First-principles data

Crystal & Symmetry & System & Theory & Result \\
\hline
B2 PdCu & Pm-3m & Zr substituting for Cu, 1 in 16 & PET-OMat-S (machine-learned potential) & ΔE_sub -2.59 eV \\
Co2NiAl4 & R3m & (11-20) surface, 6.8 Å film & HSE & work function Φ 4.20 eV \\